Computed values

Pt3Se4S2 (C2/m) was studied in r2SCAN+D3(BJ), where its average distance from S to its 3 nearest neighbors equals 2.402 Å. Within r2SCAN, monoclinic LaSO3Cl (P21/m) is found to have an average distance from S to its 3 nearest neighbors of 1.545 Å. monoclinic HfZrTiSe5S (Cm) was studied in r2SCAN+D3(BJ), where its average distance from S to its 3 nearest neighbors equals 2.473 Å and its average distance from Se to its 3 nearest neighbors equals 2.644 Å.